{"compound": "CaTlSbBr3Cl3", "space_group": "P1", "method": "HSE06", "remark": "doubtful: it includes the strain energy of another functional's geometry", "energy of mixing ΔE_mix (reference states: CaTlSbCl6 and CaTlSbBr6, both in space group P312) [meV/atom]": 0.806}